DFT results

With r²SCAN, we obtain for CaGaSb2 in Pbam a mass per unit volume of 5.00 g/cm^3, a ΔE vs. competing phases of 70 meV per atom, a cohesive energy of 3.10 eV per atom and a N(EF) of 0.06 per eV per atom.
With r²SCAN, we obtain for Ga₅P₃Se₂S in Pmm2 a formation energy per atom of -0.62 eV per atom.
Calculations on LiBe₂AlO₄ in I4̄ with r²SCAN yield a bulk modulus of 173 GPa.
With r2SCAN+rVV10, we obtain for KSbN₂ in I4̄2d a mass per unit volume of 4.52 g/cm^3, a ΔE vs. competing phases of 336 meV per atom and a cohesive energy of 3.30 eV per atom.
Calculations on a (321)-oriented La₂CuIn surface in Fm3̄m with PBEsol yield a surface energy per unit area of 0.87 J/m2.
Calculations on HfTi₈PbSi₂C₆ in P3̄m1 with r²SCAN yield a formation energy per atom of -0.87 eV per atom.
Calculations on V₂NiH₆ in Cm with r²SCAN yield a bulk modulus of 104 GPa.
With r²SCAN, we obtain for ZrNbSi in Pnma a theoretical E_gap of 0.00 eV.